DFT results

With r²SCAN, we obtain for ZrW2MoSi4 (C2/m) a density of states N(E) averaged over approximately E_F ± 0.2 eV of 0.463 states/eV per atom.
Calculations on CrRhAu (P4/nmm) with GGA-PBEsol (remark: not the ground state; doubtful) yield a density of states N(E) averaged over approximately E_F ± 0.2 eV of 1.074 states/eV per atom.
Calculations on ScRuZn5 (P4/mmm) with MN12-SX yield a density of states N(E) averaged over approximately E_F ± 0.2 eV of 0.396 states/eV per atom.
Calculations on PtCuGaAl (F-43m) with LDA yield a density of states N(E) averaged over approximately E_F ± 0.2 eV of 0.236 states/eV per atom and an average v_F of 10.68 10⁵ m/s.
Calculations on TiW2Mn (P4/nmm) (-1.2% equibiaxial strain in (001)) with r²SCAN yield a density of states N(E) averaged over approximately E_F ± 0.2 eV of 0.540 states/eV per atom, a strain energy per atom of 6.515 meV/atom and a ⟨σ_∥⟩ (tension positive) of -5.655 GPa.
Calculations on W2As2Se (R-3m) with rev-vdW-DF2 yield a density of states N(E) averaged over approximately E_F ± 0.2 eV of 0.498 states/eV per atom.
With GGA-PBEsol, we obtain for Mo3Co3Ru2 (Pmm2) (remark: doubtful) a density of states N(E) averaged over approximately E_F ± 0.2 eV of 1.234 states/eV per atom.
Calculations on Ba2Pt3CuSn4 (P-4m2) (external pressure of 1 GPa) with GGA-PBEsol yield a density of states N(E) averaged over approximately E_F ± 0.2 eV of 0.501 states/eV per atom.
With GGA-PBEsol, we obtain for Zr6RuRh (I4/mmm) (-3.6% (001) biaxial strain, out-of-plane dimension fixed) a density of states N(E) averaged over approximately E_F ± 0.2 eV of 0.825 states/eV per atom, a strain energy per atom of 51.46 meV/atom and a ⟨σ_∥⟩ (tension positive) of -12.68 GPa.
With HSE, we obtain for Sc3CoGa3Ge2 (P-62m) (+1.5% uniaxial deformation along [1-100]) a density of states N(E) averaged over approximately E_F ± 0.2 eV of 0.210 states/eV per atom, a strain energy per atom of 1.894 meV/atom and a uniaxial stress (tension positive) of 2.406 GPa.
With r²SCAN+SOC, we obtain for CaZnBiSb (I4/mmm) a density of states N(E) averaged over approximately E_F ± 0.2 eV of 0.155 states/eV per atom.
Calculations on Rh5Cu (P-3m1) with r²SCAN yield a density of states N(E) averaged over approximately E_F ± 0.2 eV of 1.126 states/eV per atom.
Calculations on VIrSe4 (C2/m) with rev-vdW-DF2 yield a density of states N(E) averaged over approximately E_F ± 0.2 eV of 0.907 states/eV per atom, a degree of spin polarisation around E_F of 35.71 % and a maximum local spin moment of 1.045 μ_B.
Calculations on LuCu2GeP (I4mm) with PBEsol+U+SOC yield a density of states N(E) averaged over approximately E_F ± 0.2 eV of 0.443 states/eV per atom.
With rev-vdW-DF2, we obtain for MoSn2S4Se2 (C2/m) (+2% (001) biaxial strain, out-of-plane dimension fixed) a density of states N(E) averaged over approximately E_F ± 0.2 eV of 0.490 states/eV per atom, a degree of spin polarisation around E_F of 26.68 %, a maximum local spin moment of 0.609 μ_B, a strain energy per atom of 7.523 meV/atom and a ⟨σ_∥⟩ (tension positive) of 2.664 GPa.
With vdW-DF3-opt1, we obtain for HfNi2Al5 (I4/mmm) (-1.5% equibiaxial strain in (001)) a density of states N(E) averaged over approximately E_F ± 0.2 eV of 0.284 states/eV per atom, a strain energy per atom of 5.185 meV/atom and a ⟨σ_∥⟩ (tension positive) of -3.904 GPa.
With LDA, we obtain for BaAl2SnO6 (P4/mmm) (external pressure of 12 GPa) a density of states N(E) averaged over approximately E_F ± 0.2 eV of 0.169 states/eV per atom.
With HSE, we obtain for CaPdPO6 (P312) (-1.2% equibiaxial strain in (0001)) (remark: doubtful: the average over energy may be far from the value at the Fermi level itself, and can even change the other way) a density of states N(E) averaged over approximately E_F ± 0.2 eV of 0.436 states/eV per atom.
Calculations on CoWAs2 (P63/mmc) with r²SCAN yield a density of states N(E) averaged over approximately E_F ± 0.2 eV of 0.500 states/eV per atom.
Calculations on TaTiNb5Pd (Immm) (-1.2% uniaxial strain along [100]) with r²SCAN yield a density of states N(E) averaged over approximately E_F ± 0.2 eV of 1.244 states/eV per atom, a strain energy per atom of 0.823 meV/atom and a uniaxial stress (tension positive) of -1.450 GPa.
With r²SCAN, we obtain for RhNiCu5 (Cm) a density of states N(E) averaged over approximately E_F ± 0.2 eV of 0.517 states/eV per atom, a degree of spin polarisation around E_F of -4.94 % and a maximum local spin moment of 0.491 μ_B.
Calculations on Ta3Cr4 (I4/mmm) (with the lattice vectors of Ta3Nb4) with r²SCAN yield a density of states N(E) averaged over approximately E_F ± 0.2 eV of 1.114 states/eV per atom, a degree of spin polarisation around E_F of -33.63 % and a maximum local spin moment of 3.373 μ_B.
With MS0, we obtain for Sr2NiCuP2 (P-6m2) a density of states N(E) averaged over approximately E_F ± 0.2 eV of 0.308 states/eV per atom.
Calculations on YCuGa (C2/m) (on the lattice of YAgGa) with HSE12s+SOC yield a density of states N(E) averaged over approximately E_F ± 0.2 eV of 0.468 states/eV per atom.